[VASP (PBEsol)] aluminum-doped zinc-blende SiC (N_Al = 10^17 cm⁻³, T_growth = 1900 °C, anion share = 1): log10 of the hole concentration in cm⁻³ = 16.98, base-10 logarithm of the compensating charge per cubic centimeter = 14.93, μ − μ_sat = -1.70 eV
[our DFT code (r2SCAN)] Na-doped SnS (10^20.3 cm⁻³) grown at 700 °C with an anion share of 1: log10 of the hole concentration in cm⁻³ = 20.50, acceptor ionisation energy = 0.00141 eV, μ − μ_sat = -0.186 eV
[our DFT code (r2SCAN)] Be-doped GaAs (10^19.35 cm⁻³) grown at 600 °C with an anion share of 0.7: log10 of the hole concentration in cm⁻³ = 19.35, acceptor ionisation energy = 0.0202 eV, base-10 logarithm of the compensating charge per cubic centimeter = 13.05, μ − μ_sat = -0.385 eV
[VASP (PBEsol with hybrid band edges)] SnSe, doped with 10^18.5 cm⁻³ Na and 10^17 cm⁻³ Y, grown at 300 °C with anion share 1 and 10^−2 bar of hydrogen, annealed at 250 °C: log10 of the hole concentration in cm⁻³ = 18.50, base-10 logarithm of the compensating charge per cubic centimeter = 17, log10 of the solubility limit in cm⁻³ = 17.38, μ − μ_sat = 0.0640 eV
[our DFT code (r2SCAN)] Zn-doped GaSe (10^16.9 cm⁻³) grown at 550 °C with an anion share of 1: log10 of the hole concentration in cm⁻³ = 16.53, log10 of the solubility limit in cm⁻³ = 16.98, μ − μ_sat = -0.0250 eV
[our DFT code (r2SCAN)] WS2, doped with 10^19.5 cm⁻³ As, grown at 1100 °C with anion share 0.85: log10 of the hole concentration in cm⁻³ = 18.99, μ − μ_sat = 0.949 eV